* MgCe (#221): HSE06 hybrid DFT (remark: doubtful) net moment 0.11 μB/atom